Computed values

Formula; Symmetry; Case; Theory; Remark; Result; measured
ullmannite (nickel antimony sulfide); -; (001) facet, 8.9-Å-thick slab; GGA-PBE; -; "mean NN distance 2.372 Å; vertical distance between the film's topmost and bottommost nuclei 7.533 Å; minimum atomic pair distance r_min 2.262 Å"; -
(101)-oriented MoCo surface; P4/mmm; 4.3-Å-thick slab; GGA-PBEsol; -; specific surface energy 2.85 J/m^2; -
Ge5HfN8; I-4; -; HSEsol; -; "calculated largest spacing between adjacent energy levels near the Fermi level 2.829 eV; calculated ε(lowest unoccupied) − ε(highest occupied) 2.829 eV"; -
SnSi3C4; P-43m; Al incorporated on the Sn sublattice, 1-in-8 replacement; revPBE+D3(BJ); doubtful: it includes the strain energy of another functional's geometry; substitutional energy -0.80 eV; -
germanium monotelluride (GeTe); -; thin (11-20)-oriented layer, thickness ~13 Å, Sn replacing the outermost Ge atoms; DFT-LDA; -; E_vac − E_VBM 4.38 eV; -
NbTaTi2Si4; Pmmm; Ge incorporated on the Si sublattice (site 2 of 2), 1-in-16 replacement; r²SCAN; -; D(E) averaged from about 0.4 eV below to about 0.4 eV above EF 0.453 states/eV per atom; -
Nb2WMoS8; Pmm2; Ta incorporated on the Mo sublattice, 1-in-4 replacement; GFN1-xTB (tight binding); -; D(E) averaged from about 0.4 eV below to about 0.4 eV above EF 0.588 states/eV per atom; -
(11-20)-oriented PbGeSi4 surface; P3m1; 6.1-Å-thick slab; CHGNet 0.3.0 (machine-learned potential); -; specific surface energy 0.46 J/m^2; -
Mg3Li2Au; P-3m1; -; GGA-PBEsol; -; mean atomic volume 17.8 Å^3/atom; -
epsilon-molybdic oxide; -; 2D sheet, 1L nanosheet; GLLB-SC; -; conduction-band effective mass 0.67 m_0; -
silicon carbide (SiC); P-6m2; 2D sheet, 3L; r²SCAN+rVV10; -; conduction band minimum below the vacuum level 3.09 eV; SiC (4H, P63mc): electron affinity = 3.5 eV (300 K)
Ga5AlSb2As4; P1; -; GGA-PBE; -; mean atomic volume 25.7 Å^3/atom; -